Simulation summary

When CaO2 [C2/c] is calculated with PBEsol, the Hill shear modulus is 46.77 GPa, the Young's modulus (Voigt–Reuss–Hill average) is 121.1 GPa, the highest Gamma-point phonon wavenumber of the calculated cell is 886.2 cm⁻¹, the Poisson's ratio (Voigt–Reuss–Hill average) is 0.295, the longitudinal sound velocity v_l (polycrystalline) is 7.088 km/s and the aggregate shear-wave velocity V_S is 3.822 km/s.

We ran PET-OMat-S (machine-learned potential) on Ti5Mn3Ge4 [C2/m] and found that its Hill shear modulus is 68.33 GPa, its Young's modulus (Voigt–Reuss–Hill average) is 175.4 GPa, its highest Gamma-point phonon wavenumber of the calculated cell is 328.1 cm⁻¹, its Poisson's ratio (Voigt–Reuss–Hill average) is 0.284, its longitudinal sound velocity v_l (polycrystalline) is 5.918 km/s and its aggregate shear-wave velocity V_S is 3.252 km/s.

When MoB2 [Pmmn] is calculated with MACE-MPA-0 (machine-learned potential), the Hill shear modulus is 188.6 GPa, the Young's modulus (Voigt–Reuss–Hill average) is 458.3 GPa, the Poisson's ratio (Voigt–Reuss–Hill average) is 0.215, the longitudinal sound velocity v_l (polycrystalline) is 8.675 km/s, the aggregate shear-wave velocity V_S is 5.228 km/s and the Debye temperature (elastic) is 814.6 K. In the lab, MoB2 (phase not stated) shows a Young's modulus of 569 GPa and a Debye temperature of 534 K (calorimetric, low temperature, acoustic modes only convention, low-temperature heat capacity).

We ran PET-MAD-S 1.6 (machine-learned potential) on Sn2PbSiO8 [C2/m] and found that its Hill shear modulus is 100.3 GPa, its Young's modulus (Voigt–Reuss–Hill average) is 256.9 GPa, its Poisson's ratio (Voigt–Reuss–Hill average) is 0.281, its longitudinal sound velocity v_l (polycrystalline) is 6.692 km/s, its aggregate shear-wave velocity V_S is 3.693 km/s and its Debye temperature (elastic) is 545.9 K.

When Zr2PtPdGa2 [P-6m2] is calculated with PET-OMAD-S (machine-learned potential), the Hill shear modulus is 47.92 GPa, the Young's modulus (Voigt–Reuss–Hill average) is 128.2 GPa, the elastic modulus C11 is 254.2 GPa, the elastic modulus C12 is 114.6 GPa, the elastic modulus C13 is 103.1 GPa and the elastic modulus C33 is 126.3 GPa.

We ran PET-MAD-S 1.6 (machine-learned potential) on Pb5SnS5Se [P3m1] and found that its Hill shear modulus is 26.63 GPa, its Young's modulus (Voigt–Reuss–Hill average) is 68.70 GPa, its elastic modulus C11 is 88.42 GPa, its elastic modulus C12 is 31.61 GPa, its elastic modulus C13 is 43.76 GPa and its elastic modulus C33 is 75.59 GPa.

When Ga7P2As3Sb2 [R3m] is calculated with PBEsol, the Hill shear modulus is 38.41 GPa, the Young's modulus (Voigt–Reuss–Hill average) is 96.37 GPa, the elastic modulus C11 is 120.7 GPa, the elastic modulus C12 is 41.46 GPa, the elastic modulus C13 is 32.36 GPa and the elastic modulus C33 is 135.8 GPa.

We ran PET-OMat-S (machine-learned potential) on ordered Cd0.8Mg0.2S0.8Se0.2 [R3m] and found that its Hill shear modulus is 17.46 GPa, its Young's modulus (Voigt–Reuss–Hill average) is 47.06 GPa, its elastic modulus C11 is 79.48 GPa, its elastic modulus C12 is 39.53 GPa, its elastic modulus C13 is 34.62 GPa and its elastic modulus C33 is 86.27 GPa.

We ran SevenNet-0 (machine-learned potential) on TaCuPtPd [I-4m2] and found that its Hill shear modulus is 44.12 GPa, its Young's modulus (Voigt–Reuss–Hill average) is 124.2 GPa, its elastic modulus C11 is 265.9 GPa, its elastic modulus C12 is 224.1 GPa, its elastic modulus C13 is 190.6 GPa and its elastic modulus C33 is 270.2 GPa.

When NaAg2ScCl6 [R3] is calculated with PBEsol, the Hill shear modulus is 8.16 GPa, the Young's modulus (Voigt–Reuss–Hill average) is 22.66 GPa, the elastic modulus C11 is 47.48 GPa, the elastic modulus C12 is 31.08 GPa and the elastic modulus C13 is 27.54 GPa.

When MoW2N6 [C222] is calculated with BEEF-vdW, the Hill shear modulus is 20.83 GPa, the Young's modulus (Voigt–Reuss–Hill average) is 58.42 GPa, the highest Gamma-point phonon wavenumber of the calculated cell is 1141 cm⁻¹, the energy of mixing ΔE_mix (reference states: WN2 and MoN2, both in space group P6422) is 3.019 meV/atom, the Poisson's ratio (Voigt–Reuss–Hill average) is 0.402 and the longitudinal sound velocity v_l (polycrystalline) is 5.160 km/s.

We ran SevenNet-l3i5 (machine-learned potential) on Ti2RhPtAl2 [P-6m2] and found that its Hill shear modulus is 27.67 GPa, its Young's modulus (Voigt–Reuss–Hill average) is 78.92 GPa, its elastic modulus C11 is 238.1 GPa, its elastic modulus C12 is 187.8 GPa, its elastic modulus C13 is 123.4 GPa and its elastic modulus C33 is 257.6 GPa.

We ran SevenNet-l3i5 (machine-learned potential) on ordered Zr0.5Ti2.5Sn [I4/mmm] and found that its Hill shear modulus is 18.51 GPa, its Young's modulus (Voigt–Reuss–Hill average) is 52.56 GPa, its highest Gamma-point phonon wavenumber of the calculated cell is 197.6 cm⁻¹, its Poisson's ratio (Voigt–Reuss–Hill average) is 0.420, its longitudinal sound velocity v_l (polycrystalline) is 4.629 km/s and its aggregate shear-wave velocity V_S is 1.722 km/s.

When BaAlSiF [P4/nmm] is calculated with HSE06, the Hill shear modulus is 29.12 GPa, the Young's modulus (Voigt–Reuss–Hill average) is 73.86 GPa, the elastic modulus C11 is 95.56 GPa, the elastic modulus C12 is 39.32 GPa, the elastic modulus C13 is 34.61 GPa and the elastic modulus C33 is 74.51 GPa.

When scheelite-type CaMoO4 is calculated with PBEsol, the Hill shear modulus is 36.46 GPa, the Young's modulus (Voigt–Reuss–Hill average) is 95.29 GPa, the elastic modulus C11 is 144.4 GPa, the elastic modulus C12 is 65.37 GPa, the elastic modulus C13 is 49.22 GPa and the elastic modulus C33 is 126.8 GPa. In experiments on it, the shear modulus is 39.9 GPa (powellite, single crystal, 298 K, isotropic average), the Young's modulus is 103 GPa, the C11 is 143.92 GPa (single crystal), the C12 is 65 GPa (powellite, single crystal, 298 K), the C13 is 44.8 GPa (single crystal, 293 K) and the C33 is 126.5 GPa (single crystal).

We ran rVV10 on WMo2S4Te2 [Cm] and found that its Hill shear modulus is 29.37 GPa, its Young's modulus (Voigt–Reuss–Hill average) is 73.77 GPa, its Poisson's ratio (Voigt–Reuss–Hill average) is 0.256 and its harmonic mean of the directional hole effective masses is 1.002 m_0.